Q: What does PBEsol + Boltzmann transport with a constant relaxation time give for Mg₂Rh (No. 139) (structure optimized with r2SCAN) (remark: the same calculation in r2SCAN missed its lab check on Hall coefficients for a constant mean free path)?
A: The ordinary weak-field Hall coefficient at 295 K (negative if electron-like) (field along a) is -0.008 ×10⁻¹⁰ m³/C, the ordinary weak-field Hall coefficient at 295 K (negative if electron-like) (field along c) is 2.01 ×10⁻¹⁰ m³/C and the ordinary weak-field Hall coefficient at 295 K (negative if electron-like) (averaged over directions) is 0.666 ×10⁻¹⁰ m³/C.